Simulation summary

r2SCAN run on LaNi2P2 (space group I4/mmm, #139) finished: shear elastic modulus = 50 GPa, elastic modulus (E) = 129 GPa
HSEsol run on clausthalite (lead monoselenide) finished: calculated direct band gap = 0.55 eV, crystallographic density Dx = 8.39 g cm⁻³, signed distance to the hull of all other phases (positive above) = -320 meV per atom [experiment: smallest direct gap 0.29 eV (rocksalt, 300 K), density 8.15 g/cm³ (cubic)]
r2SCAN run on Cu2Au9Be (space group Cmcm, #63) finished: E_form = -0.02 eV per atom
r2SCAN run on Y12AuNb3O28 (space group P2), (101) surface finished: surface energy per unit area = 1.00 J/m2
HSE06 run on K2NiF4-type Pr2NiO4 (remark: 4f levels left out) finished: calculated direct band gap = 3.02 eV
r2SCAN run on CoTa3S6 (space group P6_322, #182) finished: volume per atom = 17.4 Å³/atom
r2SCAN+U ΔSCF, scaled to measurement run on CaLaAlSiN4 (space group P21) finished: est. first 4f-to-5d transition energy of Ce(III) in absorption = 2.41 eV
r2SCAN run on BaSiSe2S (space group Pnma, #62) finished: shear elastic modulus = 21 GPa, elastic modulus (E) = 53 GPa